First-principles data

- BaSi6 on Si(001): r2SCAN interfacial energy per unit area (γ_int) 0.283 J m-2
- CdZnTe2(110)/Er interface: r2SCAN interfacial energy per unit area (γ_int) -2.10 J m-2
- GaP(110)/Sr interface: r2SCAN interfacial energy per unit area (γ_int) -1.52 J m-2
- ZnSe(001)/Bi interface: r2SCAN interfacial energy per unit area (γ_int) 0.633 J m-2